Calculated properties

formula, symmetry, system, method, longitudinal speed of sound in a polycrystal [km/s], transverse speed of sound in a polycrystal [km/s], elastic Debye temperature [K]
Cu7Sn, No. 225, -, GFN1-xTB (tight binding), 4.113, 1.929, 268.2
VAu3, No. 221, in the unit cell of VPt3, MACE-MPA-0 (machine-learned potential), 4.538, 1.939, 263.9
Cr3Co, No. 223, -, GGA-PBEsol, 7.415, 3.995, 599.1
Mn2Rh3Ge, No. 164, -, r²SCAN, 5.734, 3.128, 433.1